Within ωB97M-V//r²SCAN+rVV10, MeCHO adsorbed on Si0.5Ge0.5(100)-(2×1), with one H on each dimer atom (molecularly adsorbed at 0.82 per nm²) (remark: not checked against measurements; one random arrangement of the alloy; at best metastable, as a reacted form is lower in r2SCAN+rVV10) is found to have an energy of adsorption, negative when adsorption is favorable of -0.38 eV.
Ti-doped In2O3 (Ia-3, 9.5×10²⁰ cm⁻³, 3.12% of In sites substituted) (ordered array of neutral impurities, 6 nearest-neighbor O, pure host's r2SCAN lattice, local symmetry 2, spin-orbit coupling neglected) was studied in TASK on r²SCAN geometries (remark: the same calculation in HSE06 missed its lab check; another form is close in energy, and other methods may prefer it), where its E_F − E_VBM equals 3.773 eV, its energy upshift ΔE of the fundamental absorption edge equals 1.119 eV, its electron optical effective mass equals 0.420 m0 and its bare plasma energy equals 1.77 eV.
Within GGA-PBEsol, TiO2:La,H (rutile, 1 La_Ti + 1 H_i in 8 f.u.) (lowest-energy ordering found, stress-free lattice, symmetry P1, ideal rutile axes chosen so that a ≤ b, single domain, mechanically clamped response at 0 K) (remark: the same calculation in r2SCAN+rVV10 missed its lab check; the rutile cell is partly reconstructed; undoped rutile TiO2 comes out much too soft) is found to have a directionally averaged static relative permittivity ε_r of 40.1, a zero-frequency relative permittivity along a of 33.8, a static relative permittivity along the b axis of 34.2 and a static ε_r along c of 52.3.
monoclinic HfO2, space group P21/c, with Sc on 3.12% and Nb on 3.12% of cation sites (relaxed lattice parameters and positions (zero stress), one Hf30ScNbO64 SQS, no configurational averaging) was studied in HSE06 on r²SCAN+rVV10 geometries (remark: not checked against measurements), where its E_HOMO − E_HOMO(polar Pca2_1 phase), anion-aligned equals 0.04 eV and its lowest unoccupied level relative to that of the polar Pca21 phase, aligned at the anions equals -0.06 eV.
Within rev-vdW-DF2 on r²SCAN+rVV10 geometries, the reaction B-O + NH3 → B-NH2 + H-O of one molecule with one B-O bond in BSG (Si30B8O72, B:Si = 4:15) (at one 1.37 Å bond of the attacked BO3 unit, selected for low transition-state energy, the leaving O bridging 1 B and 1 Si at an angle of 124°) (remark: not checked against measurements; the glass is a bond-switching model) is found to have a relative energy ΔE of the reactant complex (free gas + empty glass = 0) of -0.97 eV.
Within r²SCAN+rVV10, zinc- and zirconium-codoped wurtzite AlN, with 16.7% and 16.7% of cation sites occupied, respectively ((0001) film, ε_xx = ε_yy = 0%, single SQS cell (Al32Zn8Zr8N48)) (remark: not checked against measurements) is found to have a longitudinal acoustic velocity along c (open circuit) of 8.42 km/s.
polar o-Hf0.5Zr0.5O2 with 6.25% of the cations replaced by Al and 1.56% of the O sites left vacant as compensation (polar-phase (111) in-plane lattice, ε_∥ = -1%, this phase in its lowest-energy epitaxial orientation, single quasirandom Hf15Zr15Al2O63 supercell) was studied in LDA (remark: not checked against measurements), where its energy relative to the polar orthorhombic Pca2_1 film equals 0.0 meV per formula unit.
Within r²SCAN+rVV10, a Ge substitutional on Mo (Ge_Mo) in molybdenite (MoS2) (#194) (remark: this charge state isn't settled) is found to have a nearest-neighbour Ge–S distance, charge state 0 of 2.41 Å and a displacement of Ge from the lattice site in charge state 0 of 0.03 Å.
Within ωB97X-D3(BJ), gaseous AuCl⁺ (doublet, cation of: gold monochloride) is found to have a q_Hirshfeld(Au) of 0.72 e, a q_Hirshfeld(Cl) of 0.28 e, a Hirshfeld spin on Au of 0.18 and a Hirshfeld spin on Cl of 0.82.
Within DD-PBE0 on HSE06 geometries, a N-on-Al antisite defect (N_Al) in wurtzite AlN (#186) (charge -1, spin 1/2, about Cs symmetry, nucleus: Al with 4 N at 1.87 to 1.95 Å, 2.33 Å from the atom with the most spin, mean of 2 alike) is found to have a ²⁷Al C_Q of 5.07 MHz and a site spin magnetisation (Voronoi-cell integration) of 0.016 electrons.
Within RPBE on r²SCAN+rVV10 geometries, a polar Pca2_1 Hf0.5Zr0.5O2(001) slab between the (110) faces of two platinum electrodes shorted together (8 cation layers thick, ordered alloy, fcc Pt strained to match the film, abrupt interfaces, single domain, polarization relative to cubic fluorite) (remark: the same calculation in r2SCAN+rVV10 missed its lab check; the electrode is strained by up to 5.7%; an electrode reconstructed; includes any change in the interface's bonding) is found to have a ferroelectric modulation of the electron barrier height (polarisation away from minus towards the electrode) of -0.46 eV.
Pb2Y (#63) (r2SCAN-optimized geometry with lattice parameters c < a < b) was studied in HSE06 + Boltzmann transport with a constant mean free path (remark: not checked against measurements), where its [ρ(B) − ρ(0)]/ρ(0) (orbital, B ⊥ J, mean of three axes, Bλ = 100 T nm) equals 2.9 %, its [ρ(B) − ρ(0)]/ρ(0) (orbital, B ⊥ J, mean of three axes, Bλ = 1000 T nm) equals 60 %, its longitudinal orbital magnetoresistance Δρ/ρ at Bℓ = 100 T nm, averaged over three axes equals 1.5 % and its longitudinal orbital magnetoresistance Δρ/ρ at Bℓ = 1000 T nm, averaged over three axes equals 28 %.